crystal & functional & remark & result \\
\hline
F-43m CdSe(100) on Cmce Ba2PdF6(100) & r2SCAN+rVV10 & - & interface separation energy 0.916 J m-2; shortest interfacial contact distance 2.26 angstrom; potential step due to the interface dipole 0.0541 eV \\
rutile RuO$_2$(101) deposited on rhombohedral Ba$_2$NF(10$\bar{1}$4) & r2SCAN+rVV10 & this method failed a lab check: work of separation & interface separation energy 1.54 J m-2 \\